compound & theory & log10 of the forward rate constant in s⁻¹ (200 °C) & log10 of the forward rate constant in s⁻¹ (300 °C) & log10 of the forward rate constant in s⁻¹ (400 °C) & log10 of the backward rate constant in s⁻¹ (300 °C, per site at unit coverages) \\
\hline
surface reaction CC(CF$_3$)O_ads → CF$_3$CO_ads + C$_{ads}$ over Ru(0001) & harmonic transition-state theory on RPBE//rev-vdW-DF2 & 7.1 & 8.1 & 8.8 & 7.8 \\